Calculated properties

Formula	Case	Theory	Remark	Interlayer spacing between the facing atomic planes [Å]	Electrostatic potential step (vacuum above minus below) [mV]	Interlayer shear mode of rigid layers [cm-1]	Interlayer breathing mode of rigid layers [cm-1]	Mean electrostatic potential at the upper layer's atoms minus the lower's [mV]	Electron transfer from the lower layer to the upper [×10¹² cm⁻²]
bilayer of BiTeBr (Te-Bi-Br from the bottom) on BiTeBr (Br-Bi-Te from the bottom) in AcB CaB stacking	stacking written from the bottom layer up, anion sites capitalized	r2SCAN+rVV10	not checked against measurements	3.281	-33.0	12.7	22.1	-35.5	1.23